## Hf6ZrTi2 in P6/mmm, (10-10) surface, 8.4 Å film
optB88-vdW results
remark: doubtful: it includes the strain energy of another functional's geometry
surface energy: 2.02 J/m2

## Br₆Tl₂W(1 0 1) in No. 87, 5.9 Å film
DFT-PBEsol results
surface energy: 0.05 J/m2

## Hf$_4$IrAs in No. 124, (101) surface, slab thickness = 8.4 Å
PET-OMat-S (machine-learned potential) results
surface energy: 1.59 J/m2

## Ta$_2$WMoC$_4$ in No. 156, (11$\bar{2}$0) surface, slab thickness = 7.4 Å
SG4 results
remark: doubtful: it includes the strain energy of another functional's geometry
surface energy: 3.42 J/m2

## Hf2ZnIn in P4/mmm, (110) surface, 10.7 Å film
DFT-r2SCAN results
surface energy: 1.57 J/m2

## PtPdSi$_2$ in No. 11, (010) surface, slab thickness = 7.1 Å
PET-MAD-S 1.6 (machine-learned potential) results
surface energy: 1.51 J/m2

## Mg$_2$PdGa$_3$ in No. 194, (10$\bar{1}$0) surface, slab thickness = 4.5 Å
PET-OMat-S (machine-learned potential) results
surface energy: 0.67 J/m2

## ScZrZn$_2$ in No. 123, (110) surface, slab thickness = 9.2 Å
DFT-r2SCAN results
surface energy: 1.54 J/m2